Simulation summary

Mg4Pd3 (R-3)
functional: r2SCAN
number of electrons in occupied 4d states per Pd atom: 9.7
barycentre of the filled part of the Pd 4d band referenced to the Fermi energy: -3.16 eV

Mg4Pd2AgAu (R-3m)
functional: r2SCAN
number of electrons in occupied 4d states per Pd atom: 9.7
barycentre of the filled part of the Pd 4d band referenced to the Fermi energy: -3.00 eV
number of electrons in occupied 4d states per Ag atom: 9.9
barycentre of the filled part of the Ag 4d band referenced to the Fermi energy: -5.48 eV
number of electrons in occupied 5d states per Au atom: 9.8
barycentre of the filled part of the Au 5d band referenced to the Fermi energy: -5.23 eV

Mg3Ni4Al (P4/mmm)
functional: r2SCAN
number of electrons in occupied 3d states per Ni atom: 9.1
barycentre of the filled part of the Ni 3d band referenced to the Fermi energy: -1.82 eV
number of electrons in occupied 3p states per Al atom: 2.6
barycentre of the filled part of the Al 3p band referenced to the Fermi energy: -4.14 eV

SrIn4 (Cmcm)
functional: r2SCAN
number of electrons in occupied 5s states per In atom: 1.3
barycentre of the filled part of the In 5s band referenced to the Fermi energy: -5.01 eV
number of electrons in occupied 5p states per In atom: 2.1
barycentre of the filled part of the In 5p band referenced to the Fermi energy: -2.53 eV

Ba2CdIrO6 (Fm-3m)
functional: r2SCAN
number of electrons in occupied 5p states per Ba atom: 5.9
Ba 5p-band center vs. VBM (occupied states): -11.34 eV
number of electrons in occupied 4d states per Cd atom: 9.9
Cd 4d-band center vs. VBM (occupied states): -7.18 eV
number of electrons in occupied 5d states per Ir atom: 6.0
Ir 5d-band center vs. VBM (occupied states): -4.99 eV

Fr2AgAmI6 (Fm-3m)
functional: r2SCAN+rVV10
number of electrons in occupied 4d states per Ag atom: 9.9
barycentre of the filled part of the Ag 4d band referenced to the Fermi energy: -3.39 eV
number of electrons in occupied 6d states per Am atom: 2.0
number of electrons in occupied 5f states per Am atom: 6.5
barycentre of the filled part of the Am 5f band referenced to the Fermi energy: -0.60 eV
number of electrons in occupied 5p states per I atom: 5.4

FeAl5 (I4/mcm)
functional: r2SCAN
number of electrons in occupied 3d states per Fe atom: 7.1
barycentre of the filled part of the Fe 3d band referenced to the Fermi energy: -1.79 eV
number of electrons in occupied 3p states per Al atom: 2.1
barycentre of the filled part of the Al 3p band referenced to the Fermi energy: -3.73 eV

Cs2Sr2PuO6 (C2/m)
functional: r2SCAN+U
number of electrons in occupied 2p states per O atom: 4.9
O 2p-band center vs. VBM (occupied states): -2.18 eV

La8AuGa2 (C2/m)
functional: r2SCAN
number of electrons in occupied 5d states per La atom: 2.3
barycentre of the filled part of the La 5d band referenced to the Fermi energy: -1.24 eV
number of electrons in occupied 4f states per La atom: 0.1
barycentre of the filled part of the La 4f band referenced to the Fermi energy: -0.89 eV
number of electrons in occupied 5d states per Au atom: 9.5
barycentre of the filled part of the Au 5d band referenced to the Fermi energy: -5.16 eV

Sn4SF6 (Cmc21)
functional: r2SCAN+rVV10
number of electrons in occupied 2p states per F atom: 5.6
F 2p-band center vs. VBM (occupied states): -5.13 eV

LaRe4GeSi (Amm2)
functional: r2SCAN
number of electrons in occupied 5d states per La atom: 2.2
barycentre of the filled part of the La 5d band referenced to the Fermi energy: -2.49 eV
number of electrons in occupied 4f states per La atom: 0.2
barycentre of the filled part of the La 4f band referenced to the Fermi energy: -1.56 eV
number of electrons in occupied 5d states per Re atom: 5.9
barycentre of the filled part of the Re 5d band referenced to the Fermi energy: -2.90 eV

Hg2PuF4 (C2/m)
functional: r2SCAN+U
number of electrons in occupied 2p states per F atom: 5.5
barycentre of the filled part of the F 2p band referenced to the Fermi energy: -5.25 eV

Li2Ga2GeS6 (Fdd2)
functional: r2SCAN
number of electrons in occupied 4s states per Ga atom: 0.9
Ga 4s-band center vs. VBM (occupied states): -7.24 eV
number of electrons in occupied 4p states per Ga atom: 1.7
number of electrons in occupied 4s states per Ge atom: 1.2
Ge 4s-band center vs. VBM (occupied states): -9.66 eV
number of electrons in occupied 4p states per Ge atom: 2.1

Rb2NpSi3O9 (P6_3/m)
functional: r2SCAN+U
number of electrons in occupied 3p states per Si atom: 0.9
Si 3p-band center vs. VBM (occupied states): -5.32 eV
number of electrons in occupied 2p states per O atom: 5.1
O 2p-band center vs. VBM (occupied states): -3.52 eV

Mg5Pd3 (P-62m)
functional: r2SCAN
number of electrons in occupied 4d states per Pd atom: 9.6
barycentre of the filled part of the Pd 4d band referenced to the Fermi energy: -3.24 eV

C7H5ClO2Os (P2_1/c)
functional: r2SCAN+rVV10
number of electrons in occupied 5d states per Os atom: 6.5
Os 5d-band center vs. VBM (occupied states): -2.72 eV
number of electrons in occupied 1s states per H atom: 0.7
H 1s-band center vs. VBM (occupied states): -6.62 eV
number of electrons in occupied 2p states per C atom: 2.7
C 2p-band center vs. VBM (occupied states): -5.35 eV

Ag4In5Ga2 (P-1)
functional: r2SCAN
number of electrons in occupied 4s states per Ga atom: 1.3
barycentre of the filled part of the Ga 4s band referenced to the Fermi energy: -5.79 eV
number of electrons in occupied 4p states per Ga atom: 2.1
barycentre of the filled part of the Ga 4p band referenced to the Fermi energy: -3.65 eV

anticotunnite Li2O
functional: r2SCAN
number of electrons in occupied 2p states per O atom: 5.5
O 2p-band center vs. VBM (occupied states): -1.40 eV

Ca2RhTaO6 (P21/c)
functional: r2SCAN
number of electrons in occupied 4d states per Rh atom: 7.3
Rh 4d-band center vs. VBM (occupied states): -2.38 eV
number of electrons in occupied 5d states per Ta atom: 2.4
Ta 5d-band center vs. VBM (occupied states): -5.07 eV
number of electrons in occupied 2p states per O atom: 5.1
O 2p-band center vs. VBM (occupied states): -3.74 eV

Tl4Br3F2 (C2/m)
functional: r2SCAN+rVV10
number of electrons in occupied 6s states per Tl atom: 1.8
barycentre of the filled part of the Tl 6s band referenced to the Fermi energy: -3.45 eV
number of electrons in occupied 6p states per Tl atom: 0.7
barycentre of the filled part of the Tl 6p band referenced to the Fermi energy: -2.98 eV
number of electrons in occupied 4p states per Br atom: 5.3
barycentre of the filled part of the Br 4p band referenced to the Fermi energy: -2.17 eV

K4HBrCl2 (P2/m)
functional: r2SCAN+rVV10
number of electrons in occupied 3p states per Cl atom: 5.8
Cl 3p-band center vs. VBM (occupied states): -2.55 eV

ZnPdGaO4 (C2/m)
functional: r2SCAN
number of electrons in occupied 4p states per Ga atom: 0.7
barycentre of the filled part of the Ga 4p band referenced to the Fermi energy: -5.95 eV
number of electrons in occupied 2p states per O atom: 5.0
barycentre of the filled part of the O 2p band referenced to the Fermi energy: -4.81 eV

TbRu2Ge2 (I4/mmm)
functional: r2SCAN
number of electrons in occupied 5d states per Tb atom: 1.9
barycentre of the filled part of the Tb 5d band referenced to the Fermi energy: -2.66 eV
number of electrons in occupied 4d states per Ru atom: 7.5
barycentre of the filled part of the Ru 4d band referenced to the Fermi energy: -2.24 eV
number of electrons in occupied 4s states per Ge atom: 1.3
barycentre of the filled part of the Ge 4s band referenced to the Fermi energy: -9.34 eV

Sr4Pd2Bi5 (P2/m)
functional: r2SCAN+rVV10
number of electrons in occupied 4d states per Pd atom: 9.6
barycentre of the filled part of the Pd 4d band referenced to the Fermi energy: -2.69 eV
number of electrons in occupied 6s states per Bi atom: 1.8
barycentre of the filled part of the Bi 6s band referenced to the Fermi energy: -10.81 eV
number of electrons in occupied 6p states per Bi atom: 3.9
barycentre of the filled part of the Bi 6p band referenced to the Fermi energy: -2.33 eV